Computed values

rigid-ion Morse (force field) run on ZrO2 in P42/nmc, -1% uniaxial strain along [001] (remark: doubtful) finished: strain energy = 2.223 meV atom⁻¹, σ (uniaxial, tension positive) = -6.495 GPa